Simulation summary

a-Si₃N₄ with 4.3 NH₂/nm² and 4.3 NH/nm², reaction C7H5O2* + H* → PhCOOH at a full inhibitor layer of benzoic acid (bound by PhCOOH + NH2* → C7H5O2* + NH3; 4.3 per nm²), 1.16 nm² cell
functional: ωB97M-V//r²SCAN+rVV10
remark: r2SCAN+rVV10 missed its lab check on layers' densities and losses; its edge-sharing tetrahedra may be unusually reactive; one patch of a glass that a learned potential made; the saddle may be that of another motion; the slab has a lower form
ΔE‡: 2.63 eV

gaseous Si2H6, name: disilane
functional: ωB97X-D3(BJ)
ZPE: 1.346 eV
lowest vibrational frequency in the harmonic approximation: 139 cm^-1
harmonic wavenumber of the highest-frequency mode: 2251 cm^-1